First-principles data

gold in No. 225, Au-site Ge impurity at the 60° dislocation (b = 1/2⟨110⟩), Burgers vector 1/2⟨110⟩, line along ⟨110⟩, glide plane (111), one defect per 8.7 Å of line by GGA-PBEsol -> distance from Ge to its nearest atom (in the bulk) 2.87 Å, Löwdin charge of Ge (in the bulk) -0.76 e